Calculated properties

formula & space group & functional & relative energy vs. the P6422 polymorph [meV per atom] \\
\hline
CO₂ & P6₂22 & PBEsol & 0.00 \\